Simulation summary

Within r2SCAN+rVV10, the reaction [C6H6N]* + TiI4 → I* + [C6H6N]TiI3* at a full inhibitor layer of aniline (bound by aniline → C6H6N* + ½ H2; 4.5 per nm²), less one molecule per cell, on clean TiN(100) (A = 1.78 nm² per cell) (remark: not checked against measurements; a product has no bond to the surface, and might desorb; other bonds change too) is found to have a final-state energy with products adsorbed, relative to reactants at infinite separation of -0.65 eV.
The reaction Si-H* + Ru(tmm)(CO)3 → Si-Ru(CO)3(tmm·H)* (Ru(tmm)(CO)3 = tricarbonyl(trimethylenemethane)ruthenium) on Si(100)(2×1) saturated with one OH/H pair per dimer (all OH on one side of the row) (A = 1.18 nm² per cell) was studied in HSE06-D3(BJ)//r2SCAN+rVV10 (remark: not checked against measurements), where its final-state energy with products adsorbed, relative to reactants at infinite separation equals -0.90 eV.
The reaction O-H* + SiCl4 → O-SiCl3* + HCl on amorphous Al2O3 with 7.2 OH/nm² (surface cell area 1.11 nm², p = 10 Pa) was studied in transition-state theory on ωB97M-V//r2SCAN+rVV10 (remark: r2SCAN+rVV10 missed its lab check on sticking probabilities; a lower path may exist; an adduct forms first, over the path's highest saddle; includes a surface proton's move; one patch of a glass that a learned potential made; other bonds change too; the slab has a lower form), where its lg(r_net / s⁻¹) per site, competing pathways excluded, T = 150 °C equals 4.2, its lg(r_net / s⁻¹) per site, competing pathways excluded, T = 250 °C equals 3.9, its lg(r_net / s⁻¹) per site, competing pathways excluded, T = 350 °C equals 3.3 and its lg(r_net / s⁻¹) per site, competing pathways excluded, T = 450 °C equals 2.9.
Within ωB97M-V//r2SCAN+rVV10, Si(NCO)4 adsorbed on a full inhibitor layer of (dimethylamino)trimethylsilane (bound by SiMe3(NMe2) + H* → SiC3H9* + C2H7N; 2.8 per nm²) on amorphous SiO2 with 4.1 OH/nm² (A = 1.45 nm² per cell) (remark: not checked against measurements; one patch of a glass that a learned potential made; the slab has a lower form) is found to have a non-dissociative adsorption energy (negative if bound) of -0.87 eV.
Dimethylbis(methylcyclopentadienyl)hafnium adsorbed on a full inhibitor layer of aniline (bound by aniline → C6H6N* + ½ H2; 2.7 per nm²) on clean W(110) (A = 1.48 nm² per cell) was studied in optB88-vdW//r2SCAN+rVV10 (remark: not checked against measurements), where its non-dissociative adsorption energy (negative if bound) equals -1.03 eV.
The reaction Al(iBu)3 → C12H26Al* + H* (by C-H scission; Al(iBu)3 = triisobutylaluminium) at a full inhibitor layer of butanethiol (bound by BuSH → C4H9S* + ½ H2; 5.7 per nm²), less one molecule per cell, on bare Ru(0001) (1.57 nm² cell) was studied in rev-vdW-DF2//r2SCAN+rVV10 (remark: not checked against measurements), where its final-state energy with products adsorbed, relative to reactants at infinite separation equals 0.16 eV.
The reaction MoO2Cl2 → MoO2Cl* + Cl* at a full inhibitor layer of (dimethylamino)trimethylsilane (bound by SiMe3(NMe2) + F* → C2H6N* + SiC3H9F; 2.5 per nm²), less one molecule per cell, on amorphous HfO2 slab terminated by 6.7 F per nm² (surface cell area 1.19 nm², p = 10 Pa) was studied in transition-state theory on HSE06-D3(BJ)//r2SCAN+rVV10 (remark: not checked against measurements; one patch of a glass that a learned potential made; the product can fall back, so it assumes a further step that takes 1 s; the slab has a lower form; with estimated vibrations), where its lg(r_net / s⁻¹) per site, competing pathways excluded, T = 250 °C equals -3.0, its lg(r_net / s⁻¹) per site, competing pathways excluded, T = 400 °C equals -5.1 and its lg(r_net / s⁻¹) per site, competing pathways excluded, T = 550 °C equals -6.6.
Dimethylbis(methylcyclopentadienyl)hafnium adsorbed on a full inhibitor layer of aniline (bound by aniline → C6H6N* + ½ H2; 5.4 per nm²) on bare Cu(111) (1.48 nm² cell) was studied in r2SCAN+rVV10, where its nearest-neighbor distance from the molecule's C to inhibitor H equals 2.64 Å, its height of the precursor's Hf relative to the undisturbed layer's topmost non-H atom equals 4.6 Å and its q_Bader of the adsorbed molecule equals -0.01 e.
Within transition-state theory on HSE06-D3(BJ)//r2SCAN+rVV10, H2 adsorbed on wurtzite CoO(0001) with 5.7 bridging OH per nm² (a model of cobalt's native oxide), carrying the product of MoO2Cl2 → MoO2Cl* + Cl* (1.40 nm² cell, gas at 10 Pa) (remark: not checked against measurements) is found to have a log10(equilibrium coverage) of the molecularly adsorbed species at 250 °C, as a fraction of sites and with reactions neglected of -9.8.
Within optB88-vdW//r2SCAN+rVV10, H2 adsorbed on a full inhibitor layer of pivalic acid (bound by tBuCOOH → C5H9O* + O* + ½ H2; 2.6 per nm²) on clean Mo(110) (A = 1.54 nm² per cell) (remark: r2SCAN+rVV10 missed its lab check on layers' densities and losses) is found to have a non-dissociative adsorption energy (negative if bound) of -0.09 eV.
Within HSE06-D3(BJ)//r2SCAN+rVV10, the reaction Ru(EtCp)* + H2 → RuH* + EtCpH on amorphous WO3 with 4.1 OH per nm² (a model of tungsten's native oxide), carrying the product of O-H* + Ru(EtCp)(dmpd) → O-Ru(EtCp)* + Hdmpd (1.46 nm² cell) (remark: not checked against measurements; a structure isn't fully relaxed; one patch of a glass that a learned potential made; the precursor's own reaction is doubtful) is found to have an overall reaction energy, separated reactants to separated products of 3.52 eV and an E_des of the gaseous product of 3.43 eV.
Within optB88-vdW//r2SCAN+rVV10, the reaction Ru(cymene)(chd) → C16H21Ru* + H* (by C-H scission, and then H2O leaves to the gas, taking the surface's OH with it; Ru(cymene)(chd) = (1,3-cyclohexadiene)(p-cymene)ruthenium) on Cu2O(100) with 5.6 bridging OH per nm² (a model of copper's native oxide) (1.43 nm² cell) (remark: not checked against measurements) is found to have an overall reaction energy, separated reactants to separated products of -0.66 eV.
The reaction MoO2Cl2 → MoO2Cl* + Cl* on Ge(100) (2×1) reconstructed surface with every dimer atom capped by one H (A = 1.28 nm² per cell) was studied in HSE06-D3(BJ)//r2SCAN+rVV10 (remark: not checked against measurements), where its reaction energy from the separated reactants to the adsorbed products, with the surface annealed equals -0.22 eV.
The reaction PH2(tBu) → PH2* + tBu* (opening one of the surface's Si-Ge bonds; PH2(tBu) = (tert-butyl)phosphine) on Si0.5Ge0.5(100)(2×1) at 1 ML H coverage (one H on each dimer atom) (A = 1.22 nm² per cell) was studied in optB88-vdW//r2SCAN+rVV10 (remark: r2SCAN+rVV10 missed its lab check on barriers; a lower path may exist; one random arrangement of the alloy), where its activation energy from the adsorbed state equals 2.05 eV and its ETS relative to the separated reactants equals 1.58 eV.
Tetrakis(dimethylamido)hafnium adsorbed on bare Rh(111) (0.99 nm² cell) was studied in transition-state theory on rev-vdW-DF2//r2SCAN+rVV10 (remark: this method missed its lab check on desorption; crowded by its periodic images; its electronic state is in doubt; r2SCAN+rVV10's magnetism here may be an artefact), where its molecular desorption activation energy from the local Arrhenius slope at 250 °C equals 3.24 eV, its log10 k_des (k_des in s⁻¹) for desorption of the intact molecule at 150 °C equals -15.0, its log10 k_des (k_des in s⁻¹) for desorption of the intact molecule at 250 °C equals -7.6, its log10 k_des (k_des in s⁻¹) for desorption of the intact molecule at 350 °C equals -2.6 and its log10 k_des (k_des in s⁻¹) for desorption of the intact molecule at 450 °C equals 1.0.
Within transition-state theory on r2SCAN+rVV10, the reaction N-H* + HfCl4 → N-HfCl3* + HCl on β-Si3N4(0001) terminated with 6.0 Cl/nm² and 6.0 NH/nm² (surface cell area 1.50 nm², p = 10 Pa) (remark: this method missed its lab check on sticking probabilities; a lower path may exist; with estimated vibrations) is found to have a lg(r_net / s⁻¹) per site, competing pathways excluded, T = 150 °C of -40.2, a lg(r_net / s⁻¹) per site, competing pathways excluded, T = 250 °C of -32.6, a lg(r_net / s⁻¹) per site, competing pathways excluded, T = 350 °C of -27.4 and a lg(r_net / s⁻¹) per site, competing pathways excluded, T = 450 °C of -23.7.